Simulation summary

Compound, Case, Theory, Remark, Result
"Sb_6 on O-terminated TiN(111), O filling every site of the next N layer", "lowest form found, unreacted with the surface", r²SCAN+rVV10, this method missed its lab check; an idealized termination, "average adatom–adatom binding energy per atom of the cluster, isolated-adatom reference (positive = attractive) 1.80 eV; binding energy of one atom to the rest of the adsorbed cluster, relative to an isolated adatom (positive if bound) 1.74 eV; Eb = (E_slab + n E_atom − E_cluster/slab)/n 2.44 eV; energy to split into supported clusters of 4 and 2 atoms 1.61 eV; energy to split into supported clusters of 3 and 3 atoms 1.30 eV"
a 4-atom W cluster on α-cristobalite SiO2(101) with 4.9 Si-H per nm², "lowest form found, unreacted with the surface", r²SCAN+rVV10, this method missed its lab check; rests on an intact structure that is metastable against reacting with the surface, "average adatom–adatom binding energy per atom of the cluster, isolated-adatom reference (positive = attractive) 3.22 eV; binding energy of one atom to the rest of the adsorbed cluster, relative to an isolated adatom (positive if bound) 5.04 eV; formation energy per atom with respect to bulk metal 4.71 eV; Eb = (E_slab + n E_atom − E_cluster/slab)/n 3.64 eV; energy to split into supported clusters of 2 and 2 atoms 5.31 eV"